Calculated properties

Formula	System	Method	Remark	Binding energy Eb of the zirconium 3d5/2 level with respect to the vacuum level of the surface without adsorbates (calibrated to one measured line) [eV]
hydroxyl-terminated hexagonal La₂O₃(0001) with a surface OH density of 10.0 nm⁻²	Zr atom (in C6H16N2Zr; bonded to 2 N, and to 3 O of the surface) of the adsorbed product of the step O-H* + O-Zr(NEtMe)3* → (O)2Zr(NEtMe)2* + HNEtMe (earlier: Zr(NEtMe)4 binds at O-H and loses NEtMe as HNEtMe), surface coverage 0.83 nm⁻²	HSE06 ΔSCF on r2SCAN+rVV10 geometries	its lab check passed, but had no case like this; one of several forms of this termination; the surface is metastable, as it has a lower form; its calibration, in a metal, may not carry over; the product may have lower forms; a little less sure, as it converged slowly; less sure for a transition metal in a compound	183.68
fluorinated monoclinic ZrO2(001), with 7.5 bridging F per nm²	surface Zr atom (bonded to 4 O and 2 F, and to Cl of the adsorbate; 0.9 Å below the adsorbate-free surface's top heavy atom) beside reacted SiMe3Cl (split into C3H9Si (on O) and Cl (on Zr)), coverage 0.93 per nm²	r2SCAN ΔSCF on r2SCAN+rVV10 geometries	its lab check passed, but had no case like this; its calibration, in a metal, may not carry over; other products may be lower; less sure for a transition metal in a compound	188.21